First-principles data

With r2SCAN+rVV10, we obtain for a surface Mo atom (bonded to 10 Mo, and to O and C of the adsorbate; 0.1 Å above the adsorbate-free surface's top heavy atom) beside the adsorbed product of the step Cu(acac)2 → Cu(acac)* + acac* on bare Mo(110) slab (adsorbate coverage of 0.89 per nm²) (remark: the product may have lower forms) a smallest bond length d(Mo–Mo) of 2.59 Å, a largest bonded Mo–Mo distance of 3.23 Å, a d(Mo–O_ads) of 2.17 Å and a d(Mo–C_ads) of 2.50 Å.